At the ωB97X-D3(BJ) level, gaseous LaCl3(PH3) (name: trichloro(phosphine)lanthanum) shows a zero-point energy of 0.808 eV, a lowest harmonic wavenumber of 16 cm-1 and a highest harmonic wavenumber of 2530 cm-1.